Computed values

According to PBE+U, orthorhombic Cr1 Cu2 O5 Sr2 (Immm, no. 71) has a net magnetic moment μ of 0.00 μB per atom.
At the PET-MAD-S 1.6 (machine-learned potential) level, monoclinic As1 Au1 Ga1 P1 (Pm, no. 6) shows a K0 of 74 GPa.
At the PBE level, monoclinic Ag2 H2 O1 S1 (Pm, no. 6) shows a mean first-shell distance at the Ag site of 2.367 Å.
According to HSEsol, rhombohedral Bi2 Fe1 O6 Sc1 (R3, no. 146) (+0.75% uniaxial deformation along [0001]) (remark: not the ground state) has a highest spin magnetic moment among all atomic sites of 3.970 Bohr magnetons.
According to PBE+D3(BJ), monoclinic As2 Sb2 Se1 Te5 (Pm, no. 6) has an average volume per atom of 28.3 A^3/atom.
According to LDA, tetragonal C2 Cu1 Fe7 (P4/mmm, no. 123) ((001) in-plane biaxial strain of -1.5%) has a lattice parameter a of 5.115 Å, a length of lattice vector c of 3.721 Å, a density of 8.162 g/cm3, an average distance from each atom to its closest neighbor of 1.965 Å, a shortest Fe–neighbor distance in the first coordination shell of 1.799 Å and a longest Fe–X distance (X = first-shell neighbor) of 2.595 Å.
At the LDA level, hexagonal Ge1 Pt6 Si2 (P-6, no. 174) (remark: doubtful: it includes the strain energy of another functional's geometry) shows a heat of formation of -0.55 eV atom⁻¹.
At the PBE level, cubic Cu3 Se4 Ta1 (P-43m, no. 215) (remark: without LO-TO splitting) shows a highest optical phonon frequency at Γ of 266 1/cm.
According to PBEsol, AgIn4AuSn4 (C2) has an average volume per atom of 24.5 A^3/atom.
According to GFN1-xTB (tight binding), monoclinic Al1 As4 Ga3 (Cm, no. 8) has an average volume per atom of 23.4 A^3/atom.
At the MACE-MPA-0 (machine-learned potential) level, monoclinic Co4 Hf1 Si4 Zr1 (C2/m, no. 12) ((010) in-plane biaxial strain of -1%) shows an average volume per atom of 13.4 A^3/atom.
At the PET-OMAD-S (machine-learned potential) level, trigonal N4 Nb3 Ta1 (P3m1, no. 156) shows a lowest q = 0 optical phonon frequency ν_opt (minus sign if imaginary) of 93.03 1/cm.
At the PBEsol level, monoclinic Cd1 Mg3 O4 (Cm, no. 8) (under 6 GPa pressure) shows a harmonic mean of the directional hole effective masses of 2.271 mₑ.
At the r2SCAN level, monoclinic Cd1 Hg4 S6 Zn1 (Cm, no. 8) shows a me* of 0.06 mₑ.
At the r2SCAN level, M'-LuTaO4 (P2/c) (at 5 GPa) shows a calculated smallest direct gap of 4.812 eV.
According to PBEsol, trigonal Al1 Au1 Se2 (P3m1, no. 156) (remark: doubtful) has a length of lattice vector c of 6.695 Å.
According to SCAN, trigonal B1 In1 Sb2 (P3m1, no. 156) has a density of states within about 0.2 eV of the Fermi energy of 0.242 states/eV per atom and a ⟨vF⟩ of 4.980 10⁵ m/s.
According to r2SCAN+rVV10, trigonal Se1 Te1 V1 (P-3m1, no. 164) has a highest spin magnetic moment among all atomic sites of 1.062 Bohr magnetons.
According to PBEsol, a 2D sheet of Br1 Cd1 I1 (+1.6% in-plane biaxial strain) has a calculated band gap of 2.60 eV.
According to AM05, cubic Ba3 Se6 W1 (Fm-3m, no. 225) has a calculated band gap of 0.00 eV.
At the PBE level, Sc2Ti2O7 (C2/m) (+0.75% biaxial strain in the (010) plane) shows a calculated band gap of 3.70 eV.
At the PET-MAD-S 1.6 (machine-learned potential) level, orthorhombic C2 Ge1 Pb2 Sn1 (Imm2, no. 44) (remark: without LO-TO splitting) shows a highest optical phonon frequency at Γ of 534 1/cm.
At the r2SCAN level, Ga4NP3 (P-4m2) (+6.75% shear strain between [100] and [001]) (remark: without LO-TO splitting) shows a highest optical phonon frequency at Γ of 487 1/cm.
At the SevenNet-l3i5 (machine-learned potential) level, rhombohedral Al1 Ga1 In2 S6 (R3, no. 146) shows a K0 of 81 GPa.
At the PBEsol level, tetragonal Bi4 La2 Ni1 Zn1 (P-4m2, no. 115) (under 4 GPa pressure) shows an average volume per atom of 24.4 A^3/atom.
At the r2SCAN level, monoclinic As2 Ga5 P4 Sb1 (Cm, no. 8) shows a calculated band gap of 0.17 eV.
According to PBE, Ba3SrO2Br4 (Cm) (on the lattice of Ba3SrO2I4) (remark: doubtful) has a harmonic mean of the directional hole effective masses of 5.001 mₑ.
According to PBE+D3(BJ), trigonal Mo3 S4 Se4 W1 (P3m1, no. 156) (+3% uniaxial deformation along [11-20], cell otherwise fixed) has an average distance from each atom to its closest neighbor of 2.454 Å, a shortest Mo–neighbor distance in the first coordination shell of 2.403 Å and a longest Mo–X distance (X = first-shell neighbor) of 2.539 Å.
According to mBJ, Pb2Zr2SSe5 (Amm2) has a me* of 0.54 mₑ.
According to r2SCAN, CuGe (P6/mmm) has a density of states within about 0.2 eV of the Fermi energy of 0.402 states/eV per atom.
According to LDA, orthorhombic Re1 Ta1 (Cmmm, no. 65) (+1% uniaxial deformation along [010]) has a density of states within about 0.2 eV of the Fermi energy of 0.525 states/eV per atom, a ⟨vF⟩ of 7.061 10⁵ m/s, a ΔE vs. the undeformed cell of 1.646 meV per atom and a uniaxial tensile stress (negative in compression) of 3.223 GPa.
According to PET-OMat-S (machine-learned potential), a 2D sheet of Br2 La1 Zr1 (+2.4% in-plane biaxial strain) has a ΔE vs. the undeformed cell of 8.434 meV per atom and a mean in-plane stress (σxx + σyy)/2 (negative in compression) of 1.617 N/m.